Simulation summary

Within PW6B95-D3(BJ)//ωB97X-D3(BJ), the gas-phase protolysis Nb(CH3O)2Cl3 + CH3OH → Nb(CH3O)3Cl2 + HCl (remark: the same calculation in ωB97M-V missed its lab check on activation energies) is found to have an activation enthalpy at 298 K (from separated reactants, singlet path) of 0.9 kJ/mol. Within r²SCAN+rVV10, Si₂H₆ adsorbed on the clean m-HfO₂(001) surface (coverage 0.95 per nm², intact) (remark: the surface is metastable, as it has a lower form; at best metastable, as a reacted form is lower in r2SCAN+rVV10; a bond of the surface opens) is found to have a shortest bond from adsorbate Si to surface Hf of 2.94 Å, a shortest bond from adsorbate H to surface Hf of 2.04 Å, a shortest bond from adsorbate Si to surface O of 1.70 Å, a largest change in Si-H bond length on adsorption of 0.220 Å and a largest change in Si-Si bond length on adsorption of -0.004 Å. Within r²SCAN molecular dynamics, the recoil ejection of H2O from the surface of GaN(0001), with OH on three in four of the top Ga atoms and H2O on the rest (kick along the outward normal to the group H2O as a whole, which has 1 O-Ga bond to the surface and whose O lies 0.52 Å below the highest atom, 1.05 nm² cell at 0 K, one trajectory after a recoil of 2.574 eV) (remark: may be off, as the trajectory didn't conserve energy well) is found to have a largest displacement in the slab (as the H2O comes clear) of 0.33 Å. Within RPBE//r²SCAN+rVV10, the ligand transfer F* + Al(C2H5)3 → C2H5* + AlF(C2H5)2, which hands C2H5 to a top Al atom (originally bonded to 2 O and 2 F) on fluorinated α-Al₂O₃(0001) with 10.2 F/nm² (1.37 nm² cell) (remark: not checked against measurements; the starting site has a lower form) is found to have an adsorption energy before reaction (negative if bound) of 0.30 eV, a reaction energy (from the separated reactants to the separated products) of -0.34 eV, a reaction energy (from the separated reactants to the adsorbed products, before desorption) of -0.08 eV and a desorption energy of the gaseous product of -0.26 eV. Within HSE06 ΔSCF, a Si atom (bonded to 3 O at 1.53 to 1.55 Å; 2.0 Å from the defect's centre; 3.5 Å into the amorphous SiO2 from the interface) at an O vacancy (charge +2; 3.1 Å into the amorphous SiO2 from the interface) in a stack of bilayer of a-Hf₀.₅Zr₀.₅O₂ on top of a-SiO₂ (remark: atoms' shifts narrowly missed their lab check; one small model of the interface; includes a wider rearrangement of the stack; the frozen core made Si's shifts 12% too large in test molecules) is found to have a core-level Si 2p binding-energy shift (relative to the mean line inside the amorphous SiO2 without the defect) of 2.25 eV. A Zn atom (bonded to 4 O; 3.57 Å from the defect) at interstitial H (charge -1; as a hydroxyl; nearest metals Zn at 2.2 Å, Zn at 2.3 Å, Ga at 2.4 Å, Ga at 2.5 Å and Zn at 2.6 Å) in amorphous Ga-Zn oxide (Ga:Zn = 1:1) was studied in HSE06 on r²SCAN geometries (remark: such values missed their lab check; a learned potential made the glass; metals trap two of the electrons; includes a lasting rearrangement of the glass), where its quadrupole coupling C_Q of ⁶⁷Zn equals 41.4 MHz. Within r²SCAN+rVV10 with HSE06 band edges + a hydrogenic model with r²SCAN's band mass, Ca replacing Sb (Ca_{Sb}) in monoclinic BiSbTe₃ (P2/m, No. 10) (an ordered alloy) (remark: an unsure finite-size correction; spin-orbit coupling matters here, and is left out; this method missed its lab check) is found to have a transition level above valence band (0/-1) of 0.00 eV and a transition level below conduction band (0/-1) of 0.60 eV. Within r²SCAN, an O atom (bonded to 1 Ga and 2 Zn; to 1 Ga and 3 Zn without the defect; 3.13 Å from the defect) at interstitial H (charge +1; as a hydroxyl; nearest metals Zn at 2.3 Å, Zn at 2.4 Å, Zn at 2.5 Å, Zn at 2.6 Å and In at 2.8 Å) in amorphous 1:3:6 indium-gallium-zinc oxide (remark: not checked against measurements; a learned potential made the glass; includes a lasting rearrangement of the glass; without the cell's charged background, about 0.2 eV higher per unit of positive charge; with the core hole its sign may differ) is found to have an initial-state O 1s binding-energy shift (relative to its element's mean in the defect-free film) of -0.46 eV and an initial-state O 1s binding-energy shift (relative to the same atom without the defect) of -0.91 eV. Within r²SCAN+rVV10//rev-vdW-DF2, Ru(EtCp)(dmpd) adsorbed on Ru(10-15) precovered with 5.9 CO per nm² (1.69 nm² cell, dmpd: 2,4-dimethylpentadienyl) (remark: the same calculation in rev-vdW-DF2 missed its lab check on clean surfaces) is found to have an adsorption energy (negative if bound) of -4.33 eV and a change in adsorption energy from the clean surface (positive if weaker) of 0.37 eV. Within HSE06 on r²SCAN geometries, an O atom (bonded to 2 Ga and 1 Zn; 2.72 Å from the defect) at interstitial H (charge -1; as H on metal; nearest metals Ga at 1.5 Å, Zn at 2.1 Å, Ga at 2.5 Å, Ga at 2.8 Å and Ga at 2.9 Å) in a-Ga-Zn-O (cation ratio Ga:Zn = 5:1) (remark: such values missed their lab check; a learned potential made the glass; usually not the lowest form at this charge) is found to have a quadrupole coupling C_Q of ¹⁷O of 5.53 MHz. A Si atom (bonded to 2 O and 2 C) of intact adsorbed SiMe2(OMe)2 on bare Cu(111) surface (coverage 1.14 per nm²) was studied in r²SCAN+rVV10, where its bond length Si-O equals 1.66 Å, its shortest bond length Si-C equals 1.85 Å, its longest bond length Si-C equals 1.86 Å and its height above the adsorbate-free surface's top heavy atom equals 3.3 Å. Within RPBE//r²SCAN+rVV10, the reaction Al-N-H* + SiH2I2 → Al-N-SiH2I* + HI (next cycle's ligand exchange; following N-H* + AlMe3 → N-AlMe2* + CH4 and then N-AlMe2* + NH3 → N-AlMe(NH2)* + CH4 and then N-AlMe(NH2)* + NH3 → N-Al(NH2)2* + CH4; the grafted Al is bonded to one N and two NH2 of the surface) on (0001) surface of β-Si₃N₄ covered with NH₂ (6.0 nm⁻²) and NH (6.0 nm⁻²) (1.50 nm² cell) (remark: r2SCAN+rVV10 missed its lab check on barriers; a barrierless path may exist; a higher saddle may lie on the way; the saddle covers only a later part of the step) is found to have an activation barrier (from the adsorbed state) of 0.79 eV, a transition-state energy (relative to the separated reactants) of 0.08 eV and an overall barrier (largest rise from any state to a later one, desorption included) of 0.89 eV. Within LAK on r²SCAN geometries, an O atom (bonded to 2 Ga and 2 Zn at 1.88 to 2.14 Å) in amorphous 1:2:1 indium-gallium-zinc oxide (defect-free, quenched sample 5) (remark: such values missed their lab check; a learned potential made the glass; the sign means little, as η is near 1) is found to have a quadrupole coupling C_Q of ¹⁷O of -1.66 MHz. gaseous AlHEt (name: ethylhydridoaluminium) was studied in binary-encounter-Bethe (BEB) theory on Hartree-Fock orbitals with an ωB97M-V threshold (remark: this method missed its lab check), where its peak total electron-impact ionization cross section equals 9.78 Å². Within r²SCAN, Cl impurity at the coincidence interface of (111)-oriented Cu and (110)-oriented W (one solute atom per 1.11 nm², matched at 10:8 surface cells, rotated by 5.3°, W strained by -0.3% and -2.3%) (remark: this method missed its lab check; an idealized interface, with no sites tried inside the W; the conductor would break within itself first) is found to have a Rice-Wang change in the work of separation per solute atom (negative if embrittling) (solute on the Cu fracture surface) of -3.63 eV and a change in the work of separation per area (solute on the Cu fracture surface) of -0.53 J/m². Within r²SCAN-D4//ωB97X-D3(BJ), the gas-phase dissociative ionization e⁻ + AsMe2(tBu) → AsMe2 + tBu⁺ + 2 e⁻ (remark: not checked against measurements) is found to have a thermochemical threshold energy at 0 K of 8.91 eV.